DFT results

## AgCuSn (I4/mmm), (001) surface, 18.9 Å film
DFT (r2SCAN) results
WF: 4.4 eV

## orthorhombic WMoGeSi3 (No. 38), (010) surface plane, 6.9 Å film
DFT-PBE results
WF: 4.3 eV

## trigonal ZrTe2 (No. 164), two-dimensional crystal, 3 layers
DFT (LDA) results
WF: 5.1 eV

## SnHfGe2 (R3m), (11-20) surface, 6.5 Å film
DFT-PBE results
remark: doubtful: the cells may differ in a second way, such as a distortion that only some of them made, so their differences needn't come from the stated change
WF: 4.2 eV

## tetragonal CuSnO2 (No. 99), two-dimensional crystal, 3 layers
rev-vdW-DF2 results
remark: doubtful
WF: 5.3 eV

## monoclinic NbP2 (No. 12), (100) surface plane, 11.6 Å film
DFT-PBEsol results
WF: 3.7 eV

## Zr5Te4 (I4/m), (110) surface, 7.6 Å film
DFT-PBEsol results
WF: 3.7 eV

## tetragonal SrCu2Sb2 (No. 129), (100) surface plane, 4.5 Å film
DFT-PBEsol results
WF: 3.9 eV

## ZrSiSe (P4/nmm), (100) surface, 3.6 Å film
DFT (r2SCAN) results
WF: 4.7 eV

## cubic NiSi2 (No. 225), (111) surface plane, 15.6 Å film
DFT (r2SCAN) results
WF: 4.7 eV
measured: NiSi2 (Fm-3m): work function = 5.03 eV

## orthorhombic HfTiSi4 (No. 38), (010) surface plane, 7.2 Å film
DFT-PBEsol results
WF: 4.6 eV

## tetragonal Au (No. 139), (001) surface plane, 8.6 Å film
DFT-PBE results
WF: 4.9 eV
measured: Au (fcc, Fm-3m): work function = 5.47 eV (single crystal, (001) face)

## orthorhombic NbTi (No. 65), (100) surface plane, 8.1 Å film
DFT-PBEsol results
WF: 3.6 eV

## cubic SrSi2 (No. 213), (001) surface plane, 8.2 Å film
DFT (r2SCAN) results
WF: 3.6 eV

## YCBr, two-dimensional crystal
PBE+SOC results
WF: 4.6 eV

## hexagonal TiS (No. 194), (10-10) surface plane, 8.5 Å film
DFT-PBEsol results
WF: 3.9 eV

## alpha-rhombohedral B, (0001) surface plane, 4.2 Å film
DFT (LDA) results
WF: 5.3 eV
measured: B (phase not stated): work function = 4.6 eV (mean of literature values, surface cleanliness less certain)

## tetragonal CuO (No. 131), (101) surface plane, 5.1 Å film
RPBE results
WF: 5.5 eV
measured: CuO (C2/c): work function = 5.34 eV (photoemission)

## orthorhombic Ga2InP2As (No. 44), (010) surface plane, 6.0 Å film
DFT-PBE results
WF: 5.1 eV

## rock-salt ScS (No. 225), (001) surface plane, 15.4 Å film
DFT-PBE results
WF: 3.0 eV

## monoclinic TaV4 (No. 12), (110) surface plane, 8.1 Å film
DFT-PBE results
WF: 4.2 eV

## MoSe2, V substituting for Mo in a sheet, 8.33% V
DFT-PBEsol results
WF: 5.4 eV

## NiCuSe2S2 (P2/m), (110) surface, 5.8 Å film
DFT (LDA) results
WF: 5.1 eV

## β-WP2, (010) surface plane, 22.4 Å film
rev-vdW-DF2 results
WF: 5.1 eV